DFT results

DFT (r2SCAN) predicts that a freestanding 0.19-nm-thick (100)-oriented thin film of Rh (space group No. 225) (1 ML, T = 300 K, I ∥ [001]) (remark: not checked against measurements; magnetic here, unlike the bulk, perhaps spuriously) has a ballistic conductance per width (Fermi level shifted by -0.2 eV) of 7.25 G₀/nm, a ballistic conductance per width (Fermi level shifted by -0.1 eV) of 7.28 G₀/nm, a ballistic conductance per width (Fermi level shifted by +0.1 eV) of 6.95 G₀/nm and a ballistic conductance per width (Fermi level shifted by +0.2 eV) of 6.81 G₀/nm.
DFT (r2SCAN) gives a freestanding 1.02-nm-thick (100)-oriented thin film of Al₃Sc (space group No. 221) (5-atomic-layer slab, Al termination on both surfaces, ordered O overlayer adsorbed on the upper one at a coverage of 6 atoms/nm², 300 K, current ∥ [010]) (remark: not checked against measurements) a ballistic conductance per width of 5.61 G₀/nm, a ballistic conductance per cross-sectional area of 0.426 ×10¹⁵ S/m², a ratio to the bulk's ballistic conductance per area of 0.733, a ratio to the bulk's conductivity (at the same constant relaxation time) of 0.629 and a ratio to the clean film's ballistic conductance (along the same crystal direction) of 0.797.
PBEsol on rescaled r2SCAN geometries gives a freestanding 0.84-nm-thick (001)-oriented thin film of NiSi (space group No. 62) (12 atomic planes, both sides ending in Si 0.59 Å above the adjacent Ni plane as cut, ordered Cl overlayer adsorbed on the upper side at 5.9 atoms nm⁻², current in the [010] direction at 300 K) (remark: not checked against measurements) a ballistic conductance per width (Fermi level shifted by -0.2 eV) of 6.25 G₀/nm, a ballistic conductance per width (Fermi level shifted by -0.1 eV) of 6.14 G₀/nm, a ballistic conductance per width (Fermi level shifted by +0.1 eV) of 6.67 G₀/nm and a ballistic conductance per width (Fermi level shifted by +0.2 eV) of 6.53 G₀/nm.
DFT (r2SCAN) predicts that a freestanding 2.41-nm-thick (0001)-oriented thin film of WC (space group No. 187) (17 atomic layers, W-terminated on both sides, T = 300 K, transport along [1-100]) (remark: not checked against measurements) has a ballistic conductance per width of 9.50 G₀/nm, a ballistic conductance per cross-sectional area of 0.305 ×10¹⁵ S/m², a ratio to the bulk's ballistic conductance per area of 1.15 and a ratio to the bulk's conductivity (at the same constant relaxation time) of 1.14.
RPBE on rescaled r2SCAN geometries gives a freestanding 0.72-nm-thick (100)-oriented thin film of Cu (space group No. 225) (4 atomic planes, ordered array of 7.8 F adatoms per nm² on the upper surface, at 300 K, current flow in the [001] direction) (remark: not checked against measurements) a ballistic conductance per width of 5.46 G₀/nm, a ballistic conductance per cross-sectional area of 0.576 ×10¹⁵ S/m², a ratio to the bulk's ballistic conductance per area of 0.548, a ratio to the bulk's conductivity (at the same constant relaxation time) of 0.362 and a ratio to the clean film's ballistic conductance (along the same crystal direction) of 0.554.
PBEsol on rescaled r2SCAN geometries gives a freestanding 0.75-nm-thick (110)-oriented thin film of CoSi₂ (space group No. 225) (4 atomic planes, ordered array of 5 Cl adatoms per nm² on the upper surface, at 300 K, current flow in the [001] direction) (remark: not checked against measurements) a ballistic conductance per width (Fermi level shifted by -0.2 eV) of 4.08 G₀/nm, a ballistic conductance per width (Fermi level shifted by -0.1 eV) of 4.00 G₀/nm, a ballistic conductance per width (Fermi level shifted by +0.1 eV) of 3.25 G₀/nm and a ballistic conductance per width (Fermi level shifted by +0.2 eV) of 3.31 G₀/nm.
PBEsol + non-self-consistent spin-orbit coupling on rescaled r2SCAN geometries gives a free-standing 0.45 nm thick (100) film of RuAl (space group Pm-3m) (3 atomic layers, both faces Al-terminated, 300 K, current along [011]) (remark: not checked against measurements; run without spin, though it may be magnetic) a ballistic conductance per width (Fermi level shifted by -0.2 eV) of 2.27 G₀/nm, a ballistic conductance per width (Fermi level shifted by -0.1 eV) of 2.69 G₀/nm, a ballistic conductance per width (Fermi level shifted by +0.1 eV) of 4.56 G₀/nm and a ballistic conductance per width (Fermi level shifted by +0.2 eV) of 4.70 G₀/nm.
PBEsol on rescaled r2SCAN geometries gives a freestanding 1.09-nm-thick (010)-oriented thin film of TiSi (space group No. 62) (6 ML, T = 300 K, I ∥ [001]) (remark: not checked against measurements) a ballistic conductance per width (Fermi level shifted by -0.2 eV) of 4.41 G₀/nm, a ballistic conductance per width (Fermi level shifted by -0.1 eV) of 3.33 G₀/nm, a ballistic conductance per width (Fermi level shifted by +0.1 eV) of 4.77 G₀/nm and a ballistic conductance per width (Fermi level shifted by +0.2 eV) of 5.50 G₀/nm.
RPBE on rescaled r2SCAN geometries gives a free-standing 0.57 nm thick (110) film of CuAl2 (space group I4/mcm) (5 atomic layers, both faces Al-terminated and cut 1.35 Å above the next Al layer, 300 K, current along [1-1-1]) (remark: not checked against measurements) a ballistic conductance per width of 7.79 G₀/nm, a ballistic conductance per cross-sectional area of 1.05 ×10¹⁵ S/m², a ratio to the bulk's ballistic conductance per area of 1.08 and a ratio to the bulk's conductivity (at the same constant relaxation time) of 0.782.
RPBE on rescaled r2SCAN geometries gives a free-standing 1.12 nm thick (10-10) film of MoP (space group P-6m2) (8 atomic layers, unlike faces with the top one P-terminated, with 9.7 Cl atoms/nm² adsorbed in an ordered layer on the top face, 300 K, current along [0001]) (remark: not checked against measurements; the adsorbed atoms are so close that they probably repel and overlap) a ballistic conductance per width (Fermi level shifted by -0.2 eV) of 9.68 G₀/nm, a ballistic conductance per width (Fermi level shifted by -0.1 eV) of 7.61 G₀/nm, a ballistic conductance per width (Fermi level shifted by +0.1 eV) of 7.49 G₀/nm and a ballistic conductance per width (Fermi level shifted by +0.2 eV) of 7.94 G₀/nm.
RPBE on rescaled r2SCAN geometries predicts that a freestanding 1.7-nm-thick (001)-oriented thin film of TiSi₂ (space group No. 70) (a shortest and c longest, 8 atomic planes, 5.1 ordered N adatoms per nm² on the top side, I ∥ [1-10] at 300 K) (remark: not checked against measurements; functionals differ widely on its moments) has a ballistic conductance per width (Fermi level shifted by -0.2 eV) of 10.9 G₀/nm, a ballistic conductance per width (Fermi level shifted by -0.1 eV) of 10.5 G₀/nm, a ballistic conductance per width (Fermi level shifted by +0.1 eV) of 9.79 G₀/nm and a ballistic conductance per width (Fermi level shifted by +0.2 eV) of 10.5 G₀/nm.
PBEsol on rescaled r2SCAN geometries gives a freestanding 3.13-nm-thick (100)-oriented thin film of RhAl (space group No. 221) (21 atomic layers, Al-terminated on both sides, T = 300 K, transport along [010]) (remark: not checked against measurements) a ballistic conductance per width of 22.7 G₀/nm, a ballistic conductance per cross-sectional area of 0.563 ×10¹⁵ S/m², a ratio to the bulk's ballistic conductance per area of 1.17, a ratio to the bulk's conductivity (at the same constant relaxation time) of 0.877 and a share of the ballistic conductance in the better-conducting spin channel of 50 %.
RPBE on rescaled r2SCAN geometries predicts that a freestanding 1.07-nm-thick (0001)-oriented thin film of Ru (space group No. 194) (5 ML, T = 300 K, I ∥ [1-100]) (remark: not checked against measurements) has a ballistic conductance per width of 23.8 G₀/nm, a ballistic conductance per cross-sectional area of 1.71 ×10¹⁵ S/m², a ratio to the bulk's ballistic conductance per area of 1.24 and a ratio to the bulk's conductivity (at the same constant relaxation time) of 1.02.
DFT (r2SCAN) predicts that a free-standing 0.72 nm thick (0001) film of TaN (space group P-6m2) (5 atomic layers, both faces Ta-terminated, with 6.7 N atoms/nm² adsorbed in an ordered layer on the top face, 300 K, current along [11-20]) (remark: not checked against measurements) has a ballistic conductance per width (Fermi level shifted by -0.2 eV) of 7.55 G₀/nm, a ballistic conductance per width (Fermi level shifted by -0.1 eV) of 7.43 G₀/nm, a ballistic conductance per width (Fermi level shifted by +0.1 eV) of 6.62 G₀/nm and a ballistic conductance per width (Fermi level shifted by +0.2 eV) of 6.39 G₀/nm.
RPBE on rescaled r2SCAN geometries gives a freestanding 0.69-nm-thick (100)-oriented thin film of TaAs (space group No. 109) (4 ML, T = 300 K, I ∥ [001]) (remark: not checked against measurements; very sensitive to the Fermi level) a ballistic conductance per width of 0.875 G₀/nm, a ballistic conductance per cross-sectional area of 0.0974 ×10¹⁵ S/m², a ratio to the bulk's ballistic conductance per area of 5.09 and a ratio to the bulk's conductivity (at the same constant relaxation time) of 3.07.
DFT (r2SCAN) gives a freestanding 1.13-nm-thick (110)-oriented thin film of Al (space group No. 225) (8 ML, T = 300 K, I ∥ [1-10]) (remark: not checked against measurements) a ballistic conductance per width of 19.3 G₀/nm, a ballistic conductance per cross-sectional area of 1.32 ×10¹⁵ S/m², a ratio to the bulk's ballistic conductance per area of 0.964 and a ratio to the bulk's conductivity (at the same constant relaxation time) of 0.817.